Simulation summary

With a learned potential (on structures that it relaxed and DFT didn't), we obtain for tetragonal titanium hydride (ion: H, by: vacancy, directions: 1) a migration barrier for H by vacancies, by a learned potential of 0.53 eV. Calculations on tetragonal scandium ruthenium silicide ScRu2Si2 (space group #139) with r2SCAN yield a shear modulus of 72 GPa and a Young's modulus of 190 GPa. With r2SCAN, we obtain for tetragonal intermetallic Zr2NiIn8 (space group #123) a formation energy of -0.25 eV/atom. With HSE06, we obtain for tetragonal cesium platinum hydride Cs2PtH4 (space group #139) a theoretical least direct gap of 3.73 eV. Calculations on trigonal cesium bismuth zinc chloride Cs4BiZnCl3 (space group #156) with r2SCAN+rVV10 yield a volume of 40.0 Å³/atom. Calculations on trigonal intermetallic CoNi3Al2 (space group #164) with r2SCAN yield a shear modulus of 66 GPa and a Young's modulus of 176 GPa. Calculations on orthorhombic lithium metagermanate (space group #36) with r2SCAN0 yield a net magnetic moment of 0.00 μB/atom. Calculations on MgHf2TaN5 (space group Cm) with r2SCAN+rVV10 yield a formation energy of -1.63 eV/atom.